Simulation summary

At the r2SCAN+rVV10 level, the band of the bend of OH bonded to Si (the higher in wavenumber of 2 such; one mode per cell) at the reacting site after the step O-H* + SiMe3(NMe2) → O-SiMe3* + HNMe2 on OH-functionalized 4H-SiC(0001) with one group per top-layer Si atom (1.0 nm² cell) (remark: an idealized termination; the product may have lower forms) shows a ν̃_harm of 971 cm⁻¹.
According to rev-vdW-DF2, the band of the bend of SiH bonded to three Si (4 modes per cell) beside the reacting site before the step SiHCl3(g) → SiHCl2* + Cl* (at two neighbouring top atoms (bare Si and bare Si)) on Si(111) surface with all other sites capped by H (1.2 nm² cell) has an intensity-weighted average harmonic wavenumber of 602 cm⁻¹.